DFT (LDA) gives MnHgTe2 (R-3m) a magnetization M of 0.80 μB/atom.
DFT-PBEsol predicts that Co3PdNi2 (P4/mmm) has a DOS near E_F (about ±0.2 eV) of 1.226 states/eV per atom, a spin polarization near E_F of -75.10 %, a modulus of rigidity (Hill average) of 109.7 GPa, a Hill-averaged Young's modulus of 283.5 GPa, a stiffness matrix element C11 of 417.9 GPa and a stiffness matrix element C12 of 99.59 GPa.
DFT-PBEsol predicts that the (110) surface of monoclinic V3S4 (vanadium sulfide) (C2/m) (film 12.2 angstroms in thickness) (remark: not the ground state) has a DOS near E_F (about ±0.2 eV) of 0.655 states/eV per atom, a spin polarization near E_F of 13.70 % and a maximum local spin moment of 1.313 Bohr magnetons.
DFT (r2SCAN) predicts that the (100) surface of LaPd5Al2 (I4/mmm) (10.4 Å film) has a surface energy per unit area of 1.43 J m⁻².